crystal; symmetry; case; method; result
AgBi₂PSe₂; I-4m2; -; r2SCAN+rVV10; density of states within about 0.2 eV of the Fermi level 0.248 states/eV per atom
ScIrCo₂; P4/mmm; -; DFT (PBEsol); "density of states within about 0.2 eV of the Fermi level 1.390 states/eV per atom; mean Fermi velocity 2.716 10⁵ m/s; shear modulus (Hill average) 93.01 GPa; Young's modulus (Hill average) 243.8 GPa; elastic constant C11 289.4 GPa; elastic constant C12 191.0 GPa"
PtNi₇; P-6m2; -; BEEF-vdW; "density of states within about 0.2 eV of the Fermi level 1.878 states/eV per atom; spin polarisation near the Fermi level -81.59 %; largest spin moment on one atom 0.693 μB"
NbRh₂; Fd-3m; -; DFT (PBEsol); "density of states within about 0.2 eV of the Fermi level 1.438 states/eV per atom; shear modulus (Hill average) 113.8 GPa; Young's modulus (Hill average) 298.1 GPa; elastic constant C11 374.6 GPa; elastic constant C12 205.4 GPa; elastic constant C44 138.7 GPa"
W₂Co₃Ni₃; R32; (0001) biaxial strain, ε = +2.25%; MVS; density of states within about 0.2 eV of the Fermi level 0.807 states/eV per atom
CuCo₅; Cmmm; (100) biaxial strain, ε = +2.25%; MVS; "density of states within about 0.2 eV of the Fermi level 0.888 states/eV per atom; spin polarisation near the Fermi level -72.03 %; largest spin moment on one atom 1.983 μB"
TiFe₂Ga; P4/mmm; -; DFT (PBEsol); "density of states within about 0.2 eV of the Fermi level 0.975 states/eV per atom; mean Fermi velocity 2.166 10⁵ m/s; spin polarisation near the Fermi level -61.45 %; shear modulus (Hill average) 98.24 GPa; Young's modulus (Hill average) 253.8 GPa; elastic constant C11 338.9 GPa"
NbCu₃Al; Cmcm; -; DFT (PBEsol); density of states within about 0.2 eV of the Fermi level 0.461 states/eV per atom